r2SCAN+rVV10 gives the reaction P-O + H2O → P-OH + H-O of one molecule with one P-O bond in Si32P4O74 model of phosphosilicate glass with one phosphorus atom per eight silicon atoms (at the TS for cleavage of one typical P–O bond (length 1.59 Å, P–O–P angle 133°, P center bound to 4 O, departing O to 2 P)) (remark: the glass is a bond-switching model; the highest of 2 saddles; the H passes by way of another atom; a higher saddle may lie on the way) a Bader charge of the attacked P of 3.76 e, a Bader charge of the leaving O of -1.48 e, a Bader charge of the molecule's O of -1.43 e and a Bader charge of the transferred H of 0.66 e.
HSE06-D3(BJ)//r2SCAN+rVV10 predicts that a full inhibitor layer of bis(dimethylamino)dimethylsilane (bound by SiMe2(NMe2)2 + H* → SiC4H12N* + C2H7N) on Cu2O(100) surface bearing 5.6 bridging OH groups per nm², representing the native oxide of copper (inhibitor coverage 1.4 nm⁻² (molecules), 1.43 nm² cell) (remark: r2SCAN+rVV10 missed its lab check on layers' densities and losses) has a mean reaction energy per molecule of -1.43 eV and a reaction energy of putting back the most weakly held molecule of -1.49 eV.
LAK on r2SCAN geometries gives an O atom (bonded to 2 In and 3 Zn; to 1 In and 3 Zn without the defect; 3.28 Å from the defect) at interstitial H (charge -1; as a hydroxyl; nearest metals Zn at 2.4 Å, Zn at 2.5 Å, Ga at 2.5 Å, Ga at 2.5 Å and In at 2.8 Å) in amorphous InGaZnO4 (remark: such values missed their lab check; a learned potential made the glass; metals trap two of the electrons, and in HSE06 such forms are almost never as stable as charge +1) a quadrupole coupling C_Q of ¹⁷O of 2.56 MHz.
r2SCAN+rVV10 predicts that the SiBr4/NiAl(110) adsorption system with a bare substrate (molecular adsorption, coverage 1.08 nm⁻²) (remark: this method missed its lab check; at best metastable, as a reacted form is lower in r2SCAN+rVV10) has an adsorption energy (negative if bound) of -0.47 eV.
r2SCAN predicts that the Ge-H pair (Ge_Si–H_i) in beta-Si3N4 (charge +1, C1 symmetry, local vibrational mode: the 3rd highest of 4, a bend or wag of H across its bond to N) has a share of the mode's kinetic energy (on the defect's H) of 0.94, a share of the mode's kinetic energy (on an N 1.07 Å from the defect's H) of 0.04 and an angle of the motion from the c axis (for the defect's H) of 89 degrees.
HSE06 ΔSCF on r2SCAN geometries predicts that an O atom (neighbours Ga at 1.90 Å (which has 4 O), In at 2.11 Å (5 O), In at 2.25 Å (6 O), In at 2.33 Å (6 O)) in amorphous In-Ga oxide (In:Ga = 3:1) (defect-free, quenched sample 3) (remark: not checked against measurements; a learned potential made the glass) has a core-level O 1s binding-energy shift (relative to its element's mean in the defect-free film) of 0.49 eV.
rev-vdW-DF2 with HSE06 band edges predicts that Ge substituting for Ca (GeCa) in α-CaF2 (each chemical potential set to the energy per atom of the pure element) (remark: not checked against measurements) has a formation energy with Fermi level in mid gap of 6.14 eV and a most stable charge with Fermi level in mid gap of 0.00 e.
r2SCAN+rVV10 predicts that a C atom (bonded to 2 C and O, and to Ru of the surface; one of 2 alike) of intact adsorbed acetylacetone (enol) on clean (110)-oriented RuAl surface (surface coverage 1.00 nm⁻²) has a shortest bond length C-C of 1.43 Å, a longest bond length C-C of 1.50 Å, a bond length C-O of 1.45 Å, a bond length C-Ru (to the surface) of 2.16 Å and a height above the adsorbate-free surface's top heavy atom of 2.0 Å.